{"compound": "the gas-phase dissociation TeH(OMe)⁺ → TeH + OCH3⁺ (rearranged)", "method": "ωB97M-V//ωB97X-D3(BJ)", "remark": "not checked against measurements", "0 K dissociation energy [eV]": 0.76}
{"compound": "ZrO2 on SiO2/Si(001)", "system": "Si atom (bonded to 4 Si at 2.35 to 2.37 Å; 7.2 Å into the Si from the Si/SiO2 interface at the channel's upper face) in a stack", "method": "HSE06 ΔSCF", "remark": "atoms' shifts narrowly missed their lab check; one small model of the interface; the frozen core made Si's shifts 12% too large in test molecules", "silicon 2p binding energy minus its average over the interior of the Si layer [eV]": 0.00}
{"compound": "gaseous W(OH)4", "system": "name: tetrahydroxotungsten", "method": "ωB97M-V without VV10//ωB97X-D3(BJ)", "remark": "not checked against measurements", "mean static electronic polarizability volume α′ [Å³]": 9.68}
{"compound": "vacuum-separated HfO2 (101) slab containing 6 cation planes and constructed from the tetragonal structure (space group P42/nmc)", "system": "indexed on a 3.6 × 3.6 × 5.2 Å cell, bare, doped with 1 Si for Hf per 45 Å² cell, dopants in the outermost cation layer", "method": "one-shot HSE06 on r²SCAN+rVV10 orbitals and geometries", "remark": "not checked against measurements; the doped film is only metastable", "Si substitution energy referenced to α-cristobalite (taken up) and monoclinic HfO2 (given off) [eV per Si]": 0.616}
{"compound": "amorphous SiO2 with 4.1 OH per nm²", "system": "reaction [C2F3O2]* + HfCl4 → Cl* + [C2F3O2]HfCl3 at a full inhibitor layer of CF3COOH (bound by CF3COOH + OH* → C2O2F3* + H2O; 3.4 per nm²), 1.45 nm² cell, gas at 10 Pa", "method": "transition-state theory on ωB97M-V//r²SCAN+rVV10", "remark": "not checked against measurements; an unconfirmed saddle; one patch of a glass that a learned potential made; the slab has a lower form; with estimated vibrations", "log10[k(250 °C)/s⁻¹] for the adsorbed precursor state reacting": 0.1}
{"compound": "pristine GaP(110)", "system": "reaction Ga(CH3)3(g) → Ga(CH3)2* + CH3* (dissociative adsorption; Ga(CH3)2 goes to the P atom and CH3 to the Ga atom) at two bonded surface atoms (bare Ga and bare P), 1.25 nm² surface cell", "method": "HSE06-D3(BJ)//r²SCAN+rVV10", "remark": "not checked against measurements", "initial-state adsorption energy ΔE_ads (negative if energetically favourable) [eV]": -1.26, "reaction energy ΔE (separated reactants → product) [eV]": -1.68}
{"compound": "Y", "space_group": "P63/mmc", "system": "slip by 1/3[1-100] on (0001)", "method": "DFT (r2SCAN)", "slip vector magnitude [Å]": 2.126}
{"compound": "Si0.5Ge0.5(100)-(2×1), with one H on each dimer atom", "system": "etch step (*Ge)(*Si)SiF2 + HF(g) → (*Ge)SiF3 + *SiH (HF breaking the Si-Si back bond; once the site has reacted with 1 HF), at the Si that starts bonded to F at 1.60, F at 1.61, Si at 2.35 and Ge at 2.39 Å, whose 2.35 Å bond breaks, 1.22 nm² cell", "method": "transition-state theory on HSE06-D3(BJ)//r²SCAN+rVV10 with a ωB97M-V cluster correction", "remark": "r2SCAN+rVV10 missed its lab check on barriers; one random arrangement of the alloy", "log10 of the reaction rate per free site in s⁻¹ from the gas phase at 1 Torr and 25 °C": -21.0, "log10 of the reaction rate per free site in s⁻¹ from the gas phase at 1 Torr and 250 °C": -10.7, "log10 of the reaction rate per free site in s⁻¹ from the gas phase at 1 Torr and 600 °C": -5.1, "decadic logarithm of the barrier-crossing rate constant in s⁻¹ from the adsorbed state at 25 °C": -15.2, "decadic logarithm of the barrier-crossing rate constant in s⁻¹ from the adsorbed state at 250 °C": -3.5}
{"compound": "(Mg, Hf)-codoped w-AlN with Mg on 16.7% and Hf on 16.7% of cation sites", "system": "(0001) film, 0% biaxial strain, one Al32Mg8Hf8N48 SQS", "method": "r²SCAN+rVV10", "remark": "this method missed its lab check", "high-frequency dielectric constant perpendicular to the c axis": 4.76, "out-of-plane optical dielectric constant (parallel to c)": 5.01}
{"compound": "a-InGaZnO (In:Ga:Zn = 4:1:1)", "system": "Ga atom (bonded to 4 O; 3.94 Å from the defect) at an O vacancy holding two H (charge +2; as one H on metal and a hydroxyl; the missing O was bonded to 3 In and 1 Ga; nearest metals In at 2.2 Å, In at 2.2 Å, In at 2.3 Å, Ga at 2.4 Å and In at 3.1 Å)", "method": "DFT (r2SCAN)", "remark": "not checked against measurements; a learned potential made the glass; without the cell's charged background, about 0.2 eV higher per unit of positive charge; with the core hole its sign may differ", "initial-state Ga 1s core-level binding energy shift relative to the Ga average in the defect-free film [eV]": -0.11, "initial-state contribution to the Ga 1s binding energy shift, referenced to the same atom with no defect present [eV]": 0.06}
{"compound": "Si(111), with one H on each top Si atom", "system": "reaction Si-H* + InMe3 → Si-InMe2* + CH4 (ligand exchange on a hydrogen-ended surface), 1.15 nm² cell", "method": "transition-state theory on HSE06-D3(BJ)//r²SCAN+rVV10", "remark": "not checked against measurements", "log10 of the reaction rate per free site (s⁻¹) from the gas phase at 1 Torr and 100 °C": -8.2, "log10 of the reaction rate per free site (s⁻¹) from the gas phase at 1 Torr and 200 °C": -6.4, "log10 of the reaction rate per free site (s⁻¹) from the gas phase at 1 Torr and 300 °C": -5.2, "log10 of the reaction rate per free site (s⁻¹) from the gas phase at 1 Torr and 400 °C": -4.3, "decadic logarithm of the unimolecular rate constant (s⁻¹) for reaction of the adsorbed complex at 100 °C": -3.8, "decadic logarithm of the unimolecular rate constant (s⁻¹) for reaction of the adsorbed complex at 200 °C": -0.6}
{"compound": "amorphous Si3N4 film surface with NH2 and NH site densities of 4.3 and 4.3 nm⁻², respectively", "system": "reaction [C4H11O3Si]* + Ru(tmm)(CO)3 → [C4H11O3Si]Ru(tmm)(CO)2* + CO (Ru(tmm)(CO)3 = tricarbonyl(trimethylenemethane)ruthenium) at a full inhibitor layer of butyltrihydroxysilane (bound by Si(nBu)(OH)3 + NH2* → SiC4H11O3* + NH3; 3.4 per nm²), 1.16 nm² surface unit cell, gas-phase pressure of 10 Pa", "method": "transition-state theory on rev-vdW-DF2//r²SCAN+rVV10", "remark": "not checked against measurements; its edge-sharing tetrahedra may be unusually reactive; one patch of a glass that a learned potential made; the slab has a lower form; with estimated vibrations", "Arrhenius activation energy Ea with the adsorbed state as initial state, T = 250 °C [eV]": 2.13, "log10[k(250 °C)/s⁻¹] for the adsorbed precursor state reacting": -7.1, "log10 of the rate constant of the reverse reaction in s⁻¹ at 250 °C": 10.2, "log10 of the reactive uptake coefficient at 250 °C": -21.2}
{"compound": "amorphous In-Ga-Zn oxide (In:Ga:Zn = 2:1:3)", "system": "random atom, defect-free", "method": "HSE06 ΔSCF on r²SCAN geometries", "remark": "not checked against measurements; a learned potential made the glass", "Ga 2p BE shift vs. the defect-free film's Ga mean (average of 4 sites) [eV]": 0.05, "Eb(Ga 2p, lowest of 4 sites) − Eb(Ga 2p, defect-free film mean) [eV]": -0.11, "shift in Ga 2p core-electron binding energy (ΔCEBE) from the Ga average of the film without defects, maximum of 4 sites [eV]": 0.18, "1σ spread of the Ga 2p core-level binding-energy shift over 4 sites [eV]": 0.12, "In 3d BE shift vs. the defect-free film's In mean (average of 4 sites) [eV]": 0.11, "Eb(In 3d, lowest of 4 sites) − Eb(In 3d, defect-free film mean) [eV]": -0.25}
{"compound": "metathesis reaction NbF5 + Al(CH3)3 → Nb(CH3)F4 + Al(CH3)2F in the gas phase", "method": "transition-state theory with Eckart tunneling on PW6B95-D3(BJ)//ωB97X-D3(BJ)", "remark": "not checked against measurements; in ωB97M-V at 300 °C it's limited by collisions, so only an upper bound; overstated, as the saddle lies below the reactants", "log₁₀[k∞(100 °C)/(cm³ molec⁻¹ s⁻¹)]": -9.5, "log₁₀[k∞(200 °C)/(cm³ molec⁻¹ s⁻¹)]": -9.5, "log₁₀[k∞(300 °C)/(cm³ molec⁻¹ s⁻¹)]": -9.4, "log₁₀[k∞(400 °C)/(cm³ molec⁻¹ s⁻¹)]": -9.4}
{"compound": "TiNI3 + H → TiNI2 + HI reaction with all species adsorbed on N/Ti-terminated TiN(100)", "method": "r²SCAN+rVV10//rev-vdW-DF2", "remark": "this method puts whole depositions too far uphill", "reaction energy at infinite separation of the adsorbed species [eV]": 1.67}
{"compound": "F_O in a-Ga2O3", "system": "4-fold O site, pre-defect Ga–O distances 1.86/1.94/2.05/2.08 Å", "method": "DFT (r2SCAN)", "remark": "a learned potential made the glass; not checked against measurements; one site in one model; a lower form of another sort isn't counted", "reaction energy for filling the oxygen vacancy with ½F2 (charge state 0 → +1, Fermi level at the CBM, negative if favorable) [eV]": -3.65, "reaction energy for filling the oxygen vacancy with ½F2 (charge state +2 → +1, Fermi level at the CBM, negative if favorable) [eV]": -4.47}